1. Ge vacancy near the pseudomorphic Si$_{0.75}$Ge$_{0.25}$/Si(001) interface, 2.1 Å from the interface 1 plane, in Si$_{0.75}$Ge$_{0.25}$, coordinated to 4 Si: TASK (remark: one site in one model; one charge is only metastable; a nearby site is lower; a lower state of another sort isn't counted; the same calculation in HSE06 missed its lab check) trap energy E$_T$ − E$_V$ for the +2/+1 transition, with respect to the Si$_{0.75}$Ge$_{0.25}$ valence band -0.33 eV, trap energy E$_T$ − E$_V$ for the +1/0 transition, with respect to the Si$_{0.75}$Ge$_{0.25}$ valence band -0.29 eV
2. interstitial H at the interface between SiO$_2$ and Si$_{0.75}$Ge$_{0.25}$(001) strained to the Si lattice, on the a-SiO$_2$ side, 0.4 Å from interface 1, bonds to Si: 1 at charge +1, 1 at charge -1: HISS (remark: one site in one model; includes a wider rearrangement of the stack; the same calculation in HSE06 missed its lab check) trap energy E$_T$ − E$_V$ for the +1/-1 transition, with respect to the Si$_{0.75}$Ge$_{0.25}$ valence band 1.02 eV
3. Si vacancy with added 2 H near the interface of HfO2/SiO2 on Si0.75Ge0.25(001) strained to Si, 3.1 Å into the Si$_{0.75}$Ge$_{0.25}$ from interface 1, its upper (001) face against SiO$_2$: DFT (r2SCAN) (remark: one site in one model; one charge is only metastable; the same calculation in HSE06 missed its lab check) trap energy E$_T$ − E$_V$ for the -1/-2 transition, with respect to the Si$_{0.75}$Ge$_{0.25}$ valence band 0.76 eV